DFT results

The point defect P_Al in alpha-Al2O3 (charge +1, spin 1/2, about C3 symmetry) was studied in DD-PBE0 on HSE06 geometries (remark: this charge is never the stable one), where its integrated spin density summed over all Al sites equals 0.02 electrons, its integrated spin density summed over all O sites equals 0.50 electrons and its integrated spin density summed over all P sites equals 0.48 electrons. N on Al's site in wurtzite AlN (P63mc) (charge -2, spin 1, about Cs symmetry) was studied in PBEsol on HSE06 geometries, where its integrated spin density summed over all Al sites equals 0.17 electrons and its integrated spin density summed over all N sites equals 1.83 electrons.